Simulation summary

Q: What does PBEsol ΔSCF on r2SCAN+rVV10 geometries give for a surface Ir atom (bonded to 9 Ir, and to O of the adsorbate; 0.1 Å above the adsorbate-free surface's top heavy atom; one of 4 alike) beside reacted H2O2 (split into H2O (on Ir) and O (on Ir)) on bare Ir(111) (coverage 0.98 per nm²) (remark: other products may be lower)?
A: The Ir 4f7/2 core-level binding energy relative to E$_{F}$ (calibrated against one experimental peak) is 60.59 eV and the Ir 4f7/2 chemical shift referenced to the substrate's own Ir 4f7/2 line is -0.22 eV.